Calculated properties

Ba3Y2Cu2PtO10 (C2/m) by HSE06 hybrid DFT -> computed minimum direct band gap 3.55 eV, computed SOC-corrected band gap 3.45 eV
MnCrTiO6 (P42nm) by HSE06 hybrid DFT -> computed minimum direct band gap 1.81 eV
C18H38FeN14Ni (P-1) by HSE06 hybrid DFT -> computed minimum direct band gap 5.35 eV
MnAu2F8 (P21/c) by HSE06 hybrid DFT -> computed minimum direct band gap 2.64 eV, computed SOC-corrected band gap 2.69 eV
FrNH2 (P21/m) by HSE06 hybrid DFT -> computed minimum direct band gap 2.67 eV, computed SOC-corrected band gap 2.65 eV, computed direct gap Eg,dir with spin-orbit coupling included 2.65 eV
BaMnFeF7 (C2/c) by HSE06 hybrid DFT -> computed minimum direct band gap 2.80 eV
SnF2 (Cc) by HSE06 hybrid DFT -> computed minimum direct band gap 4.15 eV, computed SOC-corrected band gap 3.99 eV, computed direct gap Eg,dir with spin-orbit coupling included 4.13 eV
C18H13Br (P-1) by HSE06 hybrid DFT -> computed minimum direct band gap 4.13 eV, computed SOC-corrected band gap 4.12 eV
MoO(P2O7) (P21/c) by HSE06 hybrid DFT -> computed minimum direct band gap 3.14 eV, computed SOC-corrected band gap 3.14 eV
Sr4SbPO (I4mm) by HSE06 hybrid DFT -> computed minimum direct band gap 1.81 eV, computed SOC-corrected band gap 1.64 eV, computed direct gap Eg,dir with spin-orbit coupling included 1.67 eV
Li2MnSnCl8 (P2/m) by r²SCAN+U+rVV10 -> computed minimum direct band gap 1.94 eV, computed SOC-corrected band gap 1.89 eV
Sr2Zn2O2TeSe (P3m1) by HSE06 hybrid DFT -> computed minimum direct band gap 1.94 eV, computed SOC-corrected band gap 1.63 eV, computed direct gap Eg,dir with spin-orbit coupling included 1.63 eV
GeTa2Te4 (P21/c) by HSE06 hybrid DFT -> computed minimum direct band gap 0.44 eV, computed SOC-corrected band gap 0.06 eV, computed direct gap Eg,dir with spin-orbit coupling included 0.39 eV
C7H7NO6Sr (P-1) by HSE06 hybrid DFT -> computed minimum direct band gap 4.82 eV, computed SOC-corrected band gap 4.77 eV
MgSnGe2Cl8 (P-1) by HSE06 hybrid DFT -> computed minimum direct band gap 3.83 eV, computed SOC-corrected band gap 3.56 eV, computed direct gap Eg,dir with spin-orbit coupling included 3.79 eV
Sr2CeNpN4 (P2/m) by HSE06 hybrid DFT -> computed minimum direct band gap 0.93 eV
SrCaSn2O6 (Pmn21) by GW (G₀W₀@r²SCAN) -> computed minimum direct band gap 4.48 eV, Z factor at the valence band edge 0.77, Z_CBM 0.83, computed SOC-corrected band gap 4.42 eV, computed direct gap Eg,dir with spin-orbit coupling included 4.48 eV
FeI3Br4 (Imm2) by HSE06 hybrid DFT -> computed minimum direct band gap 1.81 eV, computed SOC-corrected band gap 1.68 eV
ordered Sr0.2Ca0.8O (C2/m) by HSE06 hybrid DFT -> computed minimum direct band gap 5.48 eV, computed SOC-corrected band gap 5.15 eV
CdVO3F (P21/m) by r2SCAN meta-GGA -> computed minimum direct band gap 2.97 eV
Ba3Fe3N5 (P-1) by HSE06 hybrid DFT -> computed minimum direct band gap 0.44 eV
RbK3(SeO4)2 (P-3m1) by r2SCAN meta-GGA -> computed minimum direct band gap 4.60 eV
CrTiO4 (P21/c) by HSE06 hybrid DFT -> computed minimum direct band gap 1.09 eV
tetragonal TaO(PO4) by HSE06 hybrid DFT -> computed minimum direct band gap 5.98 eV, computed SOC-corrected band gap 5.47 eV, computed direct gap Eg,dir with spin-orbit coupling included 5.96 eV
Cs2YbCl4 (I4/mmm) by HSE06 hybrid DFT -> computed minimum direct band gap 2.83 eV, computed SOC-corrected band gap 2.20 eV, computed direct gap Eg,dir with spin-orbit coupling included 2.20 eV
K3MgH5 (I4/mcm) by HSE06 hybrid DFT -> computed minimum direct band gap 4.50 eV, computed SOC-corrected band gap 4.43 eV
ordered Mg0.5Cd0.5Se (Cm) by HSE06 hybrid DFT -> computed minimum direct band gap 2.52 eV, computed SOC-corrected band gap 2.39 eV, computed direct gap Eg,dir with spin-orbit coupling included 2.39 eV
K3Cd2PuO6 (C2/m) by HSE06 hybrid DFT -> computed minimum direct band gap 2.97 eV
CoCr2GeO6 (R3) by r²SCAN+U -> computed minimum direct band gap 2.83 eV
LaCm3O4Cl4 (Amm2) by r2SCAN meta-GGA -> computed minimum direct band gap 4.06 eV
BiSeAt (P3m1) by HSE06 hybrid DFT -> computed minimum direct band gap 1.93 eV, computed SOC-corrected band gap 0.32 eV, computed direct gap Eg,dir with spin-orbit coupling included 0.38 eV
Tl2UZrO6 (Fm-3m) by HSE06 hybrid DFT -> computed minimum direct band gap 2.07 eV, computed SOC-corrected band gap 1.92 eV, computed direct gap Eg,dir with spin-orbit coupling included 1.92 eV